Calculated properties

## Rh10SnGe5 (space group Pm), +1.5% biaxial strain in the (001) plane
r2SCAN results
volume: 14.6 Å³ per atom

## Mg4CdHgS6 (space group P2/m)
PBEsol results
transverse speed of sound in a polycrystal: 2.684 km/s
elastic Debye temperature: 339.0 K